Calculated properties

| Crystal | Symmetry | Case | Functional | Result | expt. |
|---|---|---|---|---|---|
| tetragonal LiLa8Hf15Ir16 | No. 115 | - | PBEsol | density 13.13 g/cm³; energy above competing phases 28 meV/atom; states at Fermi level 0.84 per eV per atom | - |
| ThOs2Ge2 | I4/mmm | (103) surface | PBEsol | work function 4.46 eV | - |
| orthorhombic BiSc7Al24N32 | No. 35 | - | r²SCANh | computed band gap with spin-orbit coupling 1.39 eV; density 3.65 g/cm³; energy above competing phases 258 meV/atom | - |
| HfTa2GeC2 | P63/mmc | - | r2SCAN | shear modulus 97 GPa; Young's modulus 256 GPa | - |
| orthorhombic MgPt2Si | No. 63 | - | r2SCAN | energy of formation -0.83 eV/atom | - |
| ilmenite-type zinc metagermanate | No. 148 | - | a search for surface states (r²SCAN) | computed reach of empty surface states into the gap 0.00 eV; computed reach of filled surface states into the gap 0.01 eV; computed part of the gap that surface states fill 0.01 eV | - |
| triclinic Mg3Al4Hf(HPO4)4(PO4)4·8H2O | No. 1 | - | r2SCAN | shear modulus 30 GPa; Young's modulus 73 GPa | - |
| rhombohedral Mg3MoO6 | No. 148 | face: (0 1 2), atoms: as cut | a search for surface states (r²SCAN) | computed part of the gap that surface states fill 0.88 eV; computed reach of filled surface states into the gap 0.47 eV; computed reach of empty surface states into the gap 0.41 eV | - |
| CaAcIn | P63/mmc | - | PBEsol | shear modulus 21 GPa; Young's modulus 54 GPa | - |
| orthorhombic Y24ZnTa8N32 | No. 69 | spin polarization neglected | r2SCAN | energy of formation -1.63 eV/atom | - |
| hexagonal divanadium nitride | - | - | r2SCAN | energy of formation -1.09 eV/atom | formation enthalpy -264.5 kJ/mol (298 K) |
| monoclinic La24Ga7SbO48 | No. 8 | - | r²SCANh | volume 15.9 Å³/atom | - |